* α-cristobalite SiO2(101) surface with 4.9 single silanol groups per nm², band of the bend of OH bonded to Si (mixed with the Si-O stretch of OH bonded to Si; motion of the slab's own bonds; 4 modes per cell) at the reacting site after the step O-SiMe3* + SiCl4 → O-SiCl3* + SiMe3Cl (earlier: SiMe3(NMe2) binds at O-H and loses NMe2 as HNMe2), A_cell = 1.6 nm²: r²SCAN+rVV10 (remark: not checked against measurements; the product may have lower forms) infrared intensity (per cell, field normal to the surface) 330 km/mol
* H-covered Si(001)-2×1, band of the bend of SnH bonded to three Si (2 modes per cell) at the reacting site before the step H* + H* → H2(g) (at neighbouring atoms of two dimers in one row (Si-H and Sn-H)), 2.4 nm² cell: DFT (PBEsol) (remark: not checked against measurements; rough, from few k-points) infrared intensity (per cell, summed over both in-plane directions) 590 km/mol